Simulation summary

Formula	Symmetry	Case	Theory	Remark	Result
tetragonal NiFe$_{2}$V	P4/mmm, No. 123	neutral H$_\text{i}$, cell size N$_{atoms}$ = 32	r²SCAN	doubtful	density of states within about 0.4 eV of the Fermi energy 0.539 states/eV per atom; degree of spin polarisation around E$_{F}$ -83.76 %; net μ$_{spin}$ per cell 21.56 μB; max. atomic spin moment m$_{s}$ 2.427 μB
tetragonal Ca$_{4}$Sr$_{3}$	I4/mmm, No. 139	neutral V$_\text{Sr}$ (next to 6 Ca and 8 Sr), cell size N$_{atoms}$ = 35	r²SCAN+rVV10	-	density of states within about 0.4 eV of the Fermi energy 1.306 states/eV per atom
tetragonal Ir$_{3}$Si	I4/mcm, No. 140	Mo$_\text{Ir}$ (12-fold site), substitution level 1/24	HSE	-	density of states within about 0.4 eV of the Fermi energy 0.398 states/eV per atom
orthorhombic Pt$_{2}$La$_{3}$Ca	Pmc2$_{1}$, No. 26	neutral Ca$_\text{Pt}$ (next to 2 Ca and 5 La), cell size N$_{atoms}$ = 24	LAK	-	density of states within about 0.4 eV of the Fermi energy 0.898 states/eV per atom